When Ca2SbF4 in P-3m1, no. 164 is calculated with r2SCAN, the D_calc is 3.88 g cm⁻³, the decomposition energy (negative if stable) is 42 meV/atom and the cohesive energy of the solid is 5.06 eV/atom.
We ran PBE on TlZnF3 in Pm-3m and found that its D_calc is 7.32 g cm⁻³, its decomposition energy (negative if stable) is -17 meV/atom and its cohesive energy of the solid is 3.41 eV/atom.
When ZrFe6Ge6 in P6/mmm is calculated with PBE, the D_calc is 7.95 g cm⁻³, the decomposition energy (negative if stable) is -28 meV/atom, the cohesive energy of the solid is 4.74 eV/atom and the Fermi-level density of states is 0.51 per eV per atom.
We ran r²SCAN+U on FeNaO3 in Fd-3m, no. 227 and found that its D_calc is 3.73 g cm⁻³.
When MnNa2CsO4 in I-42m, no. 121 is calculated with r²SCAN+U, the D_calc is 3.75 g cm⁻³.
When Tc2PrNaO6 in R32, no. 155 is calculated with r2SCAN, the D_calc is 6.39 g cm⁻³ and the decomposition energy (negative if stable) is 10 meV/atom.
We ran PBE on Mn3CoN in P-4m2 and found that its D_calc is 7.31 g cm⁻³, its decomposition energy (negative if stable) is 36 meV/atom, its cohesive energy of the solid is 4.54 eV/atom and its Fermi-level density of states is 0.74 per eV per atom.
When Mn2KF6 in Fm-3m, no. 225 is calculated with r2SCAN, the D_calc is 3.40 g cm⁻³, the decomposition energy (negative if stable) is -1 meV/atom, the cohesive energy of the solid is 4.37 eV/atom and the Fermi-level density of states is 0.14 per eV per atom.